* tetragonal Ir3ZnGa2 (P4/mmm, no. 123), Mg atom occupying a Zn lattice site (Mg_Zn), substitution level 1/4: hybrid DFT (HSE06) D(E) averaged from about 0.4 eV below to about 0.4 eV above E_F 0.156 states/eV per atom
* monoclinic Sc3Ni7B2 (C2/m, no. 12), neutral missing Ni atom (V_Ni) (12-fold site), supercell of 36 atoms: DFT (r2SCAN) D(E) averaged from about 0.4 eV below to about 0.4 eV above E_F 0.551 states/eV per atom